Computed values

PBEsol on rescaled r2SCAN geometries predicts that the V_Al–F complex in Ni₂Al₃ (P-3m1) (energetically preferred Al site, 2 Al in the coordination shell of F, a single Ni transferred to the Al sublattice from its normal position) (remark: not checked against measurements; includes the vacancy's move to another kind of site) has a binding energy of interstitial fluorine to the vacancy excluding ZPE (positive for attraction) of 0.84 eV and a zero-point-corrected vacancy binding energy E_bind of interstitial F (ZPE from r2SCAN, positive when binding is favorable) of 0.84 eV.